A (11-20) slab of CoCu [P-6m2] (t_film = 3.7 Å) was studied in DFT-PBEsol, where its mean nearest-neighbour (NN) spacing equals 2.314 Å, its vertical distance between the film's topmost and bottommost nuclei equals 2.437 Å and its minimum nearest-neighbour distance equals 2.129 Å.
A (11-20) slab of MgZrN2 [R-3m] (t_film = 8.0 Å) was studied in DFT-PBE, where its mean nearest-neighbour (NN) spacing equals 2.150 Å, its vertical distance between the film's topmost and bottommost nuclei equals 6.306 Å and its minimum nearest-neighbour distance equals 2.101 Å.
Within DFT-PBEsol, a (101) slab of RuNiSi4 [P4/mmm] (t_film = 9.5 Å) is found to have a mean nearest-neighbour (NN) spacing of 2.329 Å, a vertical distance between the film's topmost and bottommost nuclei of 7.713 Å and a minimum nearest-neighbour distance of 2.277 Å.
A (10-10) slab of 2H-zinc sulfide (t_film = 9.8 Å) was studied in DFT-PBEsol, where its mean nearest-neighbour (NN) spacing equals 2.265 Å, its vertical distance between the film's topmost and bottommost nuclei equals 7.997 Å and its minimum nearest-neighbour distance equals 2.199 Å.
A (11-20) slab of InGaPAs [R3m] (t_film = 6.2 Å) was studied in DFT-PBE, where its mean nearest-neighbour (NN) spacing equals 2.441 Å, its vertical distance between the film's topmost and bottommost nuclei equals 4.646 Å and its minimum nearest-neighbour distance equals 2.341 Å.
A (11-20) slab of Hg3Zn2SeTe4 [R3m] (t_film = 6.6 Å) was studied in DFT-PBEsol, where its mean nearest-neighbour (NN) spacing equals 2.620 Å, its vertical distance between the film's topmost and bottommost nuclei equals 5.065 Å and its minimum nearest-neighbour distance equals 2.420 Å.
A (010) slab of PdCuSn2 [Pnnm] (t_film = 3.5 Å) was studied in DFT-PBEsol, where its mean nearest-neighbour (NN) spacing equals 2.580 Å, its vertical distance between the film's topmost and bottommost nuclei equals 1.756 Å and its minimum nearest-neighbour distance equals 2.569 Å.
The (11-20) surface of HfZrN2 [P-6m2] (6.3 Å film) was studied in DFT-PBEsol, where its mean nearest-neighbour (NN) spacing equals 2.125 Å, its vertical distance between the film's topmost and bottommost nuclei equals 4.700 Å and its minimum nearest-neighbour distance equals 2.061 Å.
A (11-20) slab of ordered Ga0.5Al0.5Bi [P3m1] (t_film = 4.5 Å) was studied in DFT-PBEsol, where its mean nearest-neighbour (NN) spacing equals 2.704 Å, its vertical distance between the film's topmost and bottommost nuclei equals 2.886 Å and its minimum nearest-neighbour distance equals 2.693 Å.
A two-dimensional structure of germanium monosulfide [R3m] (layer count 1) was studied in rev-vdW-DF2, where its mean nearest-neighbour (NN) spacing equals 2.420 Å, its height difference Δz between the highest and lowest atoms equals 1.365 Å and its lattice constant a equals 3.460 Å.
A (11-20) slab of PtSeTe [P3m1] (t_film = 7.8 Å) was studied in DFT-PBEsol, where its mean nearest-neighbour (NN) spacing equals 2.511 Å, its vertical distance between the film's topmost and bottommost nuclei equals 5.983 Å and its minimum nearest-neighbour distance equals 2.425 Å.
The (010) surface of FeCoNi [Imm2] (7.0 Å film) was studied in DFT-PBEsol, where its mean nearest-neighbour (NN) spacing equals 2.426 Å, its vertical distance between the film's topmost and bottommost nuclei equals 5.227 Å and its minimum nearest-neighbour distance equals 2.413 Å.
Within PBE+D3(BJ), a sheet of 1T-TiSe2 [P-3m1] (2 layers) is found to have a mean nearest-neighbour (NN) spacing of 2.543 Å, a height difference Δz between the highest and lowest atoms of 9.073 Å and an average interlayer spacing of 5.936 Å.
Within DFT-PBE, a (11-20) slab of HgSnNP [P3m1] (t_film = 7.9 Å) is found to have a mean nearest-neighbour (NN) spacing of 2.185 Å, a vertical distance between the film's topmost and bottommost nuclei of 6.565 Å and a minimum nearest-neighbour distance of 1.981 Å.
Within DFT-PBE, a (001) slab of rock-salt lanthanum monotelluride (t_film = 9.7 Å) is found to have a mean nearest-neighbour (NN) spacing of 3.151 Å, a vertical distance between the film's topmost and bottommost nuclei of 6.854 Å and a minimum nearest-neighbour distance of 3.046 Å.
Within DFT-PBEsol, a (001) slab of ordered RuGe0.5Si0.5 [P21] (t_film = 9.5 Å) is found to have a mean nearest-neighbour (NN) spacing of 2.394 Å, a vertical distance between the film's topmost and bottommost nuclei of 8.600 Å and a minimum nearest-neighbour distance of 2.315 Å.
A (10-10) slab of vanadium aluminum carbide MAX phase [P63/mmc] (t_film = 7.6 Å) was studied in DFT-PBE, where its mean nearest-neighbour (NN) spacing equals 2.163 Å, its vertical distance between the film's topmost and bottommost nuclei equals 6.803 Å and its minimum nearest-neighbour distance equals 1.967 Å.
Within DFT-PBE, a (110) slab of ordered Si0.5Sn0.25Ge0.25 [P4/mmm] (t_film = 13.6 Å) is found to have a mean nearest-neighbour (NN) spacing of 2.649 Å, a vertical distance between the film's topmost and bottommost nuclei of 11.57 Å and a minimum nearest-neighbour distance of 2.535 Å.
A sheet of GeBiSbTeSe3 was studied in DFT-PBE, where its mean nearest-neighbour (NN) spacing equals 2.872 Å, its height difference Δz between the highest and lowest atoms equals 10.49 Å, its lattice constant a equals 4.155 Å, its mean nearest-neighbour (NN) distance of tellurium for a coordination number of 3 equals 2.982 Å and its mean nearest-neighbour (NN) distance of selenium for a coordination number of 3 equals 2.854 Å.
The (10-10) surface of Ti2NbAl3 [P-3m1] (11.7 Å film) was studied in DFT-PBEsol, where its mean nearest-neighbour (NN) spacing equals 2.650 Å, its vertical distance between the film's topmost and bottommost nuclei equals 10.61 Å and its minimum nearest-neighbour distance equals 2.585 Å.
Within DFT-PBEsol, a (010) slab of PtNiSi2 [Pmc21] (t_film = 11.6 Å) is found to have a mean nearest-neighbour (NN) spacing of 2.312 Å, a vertical distance between the film's topmost and bottommost nuclei of 10.24 Å and a minimum nearest-neighbour distance of 2.262 Å.
A (100) slab of ZrCuSiAs [P4/nmm] (t_film = 9.1 Å) was studied in DFT-PBEsol, where its mean nearest-neighbour (NN) spacing equals 2.511 Å, its vertical distance between the film's topmost and bottommost nuclei equals 7.700 Å and its minimum nearest-neighbour distance equals 2.368 Å.
A (001) slab of W2MoSi6 [C222] (t_film = 6.6 Å) was studied in DFT (LDA), where its mean nearest-neighbour (NN) spacing equals 2.512 Å, its vertical distance between the film's topmost and bottommost nuclei equals 4.496 Å and its minimum nearest-neighbour distance equals 2.429 Å.
Within DFT-PBEsol, a (110) slab of zinc-blende cadmium sulfide [F-43m] (t_film = 6.2 Å) is found to have a mean nearest-neighbour (NN) spacing of 2.474 Å, a vertical distance between the film's topmost and bottommost nuclei of 4.409 Å and a minimum nearest-neighbour distance of 2.451 Å.